Computed values

transition-state theory on rev-vdW-DF2//r2SCAN+rVV10 run on amorphous SiO₂ surface with an OH density of 4.1 nm⁻², (1-ethyl-1,4-cyclohexadiene)(ethylbenzene)ruthenium adsorbed on a full inhibitor layer of butylphosphonic acid (bound by BuPO3H2 + OH* → PC4H10O3* + H2O; 3.4 per nm²), simulation cell cross-section 1.45 nm² (remark: not checked against measurements; one patch of a glass that a learned potential made; the slab has a lower form; with estimated vibrations) finished: Arrhenius activation energy for molecular desorption (250 °C) = 0.64 eV, log10 of the rate coefficient for molecular desorption in s⁻¹ at 150 °C = 11.4, log10 of the rate coefficient for molecular desorption in s⁻¹ at 250 °C = 12.9